DFT results

* Ru7Al3 [C2/m]: TM N(E) within ~0.2 eV of E_F 0.762 states/eV per atom
* orthorhombic Nb3SbC [Cmcm]: r2SCAN meta-GGA N(E) within ~0.2 eV of E_F 0.522 states/eV per atom
* Mg3Y4Co2 [P2/m], -0.75% uniaxial strain along [100]: DFT-LDA N(E) within ~0.2 eV of E_F 0.885 states/eV per atom
* AuIn2SnBi [P3m1], +1.5% biaxial strain in the (0001) plane: BLYP N(E) within ~0.2 eV of E_F 0.481 states/eV per atom, energy relative to the unstrained structure 0.893 meV atom⁻¹, mean in-plane stress (negative in compression) 0.291 GPa